Calculations on interstitial O near the a-SiO2/a-InGaZnO4 interface (0.4 Å into the amorphous InGaZnO4 from interface 2, bonded to 1 O + 1 Si at charge +1, bonded to 1 Si + 1 Zn at charge -2) with HSE06 hybrid DFT (remark: one site in one model; the glass itself may hold the carrier; the defect moves or rebonds away from this site; not converged with the cell's size; this method missed its lab check) yield a transition level above valence band of amorphous InGaZnO4 (0/-2) of 1.76 eV, a transition level below conduction band of amorphous InGaZnO4 (0/-2) of 0.87 eV, a transition level above valence band of amorphous SiO2 (0/-2) of 2.91 eV and a transition level below conduction band of amorphous SiO2 (0/-2) of 4.56 eV.